Computed values

Task: estimate the DFT-r2SCAN result for a (11-20)-oriented surface of CaY3 [P-6m2] (7.2 Å thick film).
Answer: surface energy 0.90 J/m^2

Q: What does r2SCAN0 give for Ge2As2Te5 [P-3m1]?
A: The theoretical largest E_g near the Fermi energy is 0.969 eV and the theoretical energy separation between the highest filled and lowest empty states is 0.969 eV.